ZrNb4 in C2/m, on the lattice of TiNb4 | DFT-HSE06 (remark: without LO-TO splitting) | highest optical phonon frequency at Γ: 186 cm-1
hexagonal BaPdSn in P63/mmc | DFT-HSE06 (remark: without LO-TO splitting) | highest optical phonon frequency at Γ: 169 cm-1
tetragonal Y2OsAgC in P4/mmm | DFT-HSE06 (remark: without LO-TO splitting) | highest optical phonon frequency at Γ: 797 cm-1
trigonal Ba2ZnF6 in P-3m1, -1.5% uniaxial strain along [0001] | DFT-r2SCAN (remark: without LO-TO splitting) | highest optical phonon frequency at Γ: 453 cm-1
monoclinic Au2InGaSe2Te2 in C2 | DFT-PBEsol (remark: without LO-TO splitting) | highest optical phonon frequency at Γ: 213 cm-1
orthorhombic SrHfO3 in Cmcm, on the lattice of SrPtO3 | r2SCAN+D3(BJ)-ATM (remark: without LO-TO splitting) | highest optical phonon frequency at Γ: 839 cm-1
Ca2PdH4 in I4/mmm | WC (remark: without LO-TO splitting) | highest optical phonon frequency at Γ: 1767 cm-1
rhombohedral Mg2Cd5STe6 in R3m, +2.4% biaxial strain in the (0001) plane, other dimensions held | PET-MAD-S 1.6 (machine-learned potential) (remark: without LO-TO splitting) | highest optical phonon frequency at Γ: 346 cm-1
orthorhombic RhCu5 in Cmmm, +1.8% shear strain between [100] and [001] | DFT-PBEsol (remark: without LO-TO splitting) | highest optical phonon frequency at Γ: 263 cm-1
SnSi7 in R3 | DFT-r2SCAN (remark: without LO-TO splitting) | highest optical phonon frequency at Γ: 472 cm-1
Pb2CdSnSe4 in P2/m | MACE-MPA-0 (machine-learned potential) (remark: without LO-TO splitting) | highest optical phonon frequency at Γ: 143 cm-1
rhombohedral TiSi3C4 in R3m, at 8 GPa | DFT-PBEsol (remark: without LO-TO splitting) | highest optical phonon frequency at Γ: 891 cm-1